First-principles data

atomic N adsorbed on fluorinated monoclinic HfO2(-111), with 18.3 F per nm², areal density of adsorbates: 0.76 nm⁻² by r2SCAN+rVV10 (remark: the surface is metastable, as it has a lower form; a bond of the surface opens) => min. d(N–Hf), adsorbate N to surface Hf 2.16 Å, min. d(N–O), adsorbate N to surface O 1.35 Å